Computed values

| compound | symmetry | system | measured | functional | remark | result |
|---|---|---|---|---|---|---|
| trigonal Au1 Ga1 O1 S1 | P3m1 | - | - | SevenNet-l3i5 (machine-learned potential) | - | lowest ω_opt(Γ) (< 0 if imaginary) -38.13 cm-1 |
| orthorhombic Fe1 O6 Sb2 Ti1 | Pmm2 | - | - | SevenNet-l3i5 (machine-learned potential) | not the ground state | lowest ω_opt(Γ) (< 0 if imaginary) -143.1 cm-1 |
| orthorhombic Ge2 Si1 | Imm2 | at 2 GPa | - | DFT (PBEsol) | - | lowest ω_opt(Γ) (< 0 if imaginary) 79.36 cm-1 |
| tetragonal BaTiO3 | P4mm | +1.5% biaxial strain in the (100) plane, other dimensions held | unstrained BaTiO3 (P4mm): electronic permittivity = 5.76 (approximate, square of visible refractive index 2.4), refractive index = 2.49 (at 514 nm) | DFT (PBEsol) | - | lowest ω_opt(Γ) (< 0 if imaginary) -188.5 cm-1; average electronic part of the relative permittivity 6.124; static refractive index n(0) averaged over directions 2.475 |
| S2 Sn1 | - | 2D sheet | - | PW91 | - | lowest ω_opt(Γ) (< 0 if imaginary) 189.8 cm-1 |
| rhombohedral Al1 S1 Se1 Tl1 | R3m | - | - | SevenNet-l3i5 (machine-learned potential) | - | lowest ω_opt(Γ) (< 0 if imaginary) 32.71 cm-1 |
| hcp Mg | P63/mmc | -2% biaxial strain in the (0001) plane | - | DFT (PBEsol) | - | lowest ω_opt(Γ) (< 0 if imaginary) 127.6 cm-1 |
| tetragonal Co4 Ir1 Si10 | I4/mmm | - | - | GFN1-xTB (tight binding) | - | lowest ω_opt(Γ) (< 0 if imaginary) 59.31 cm-1 |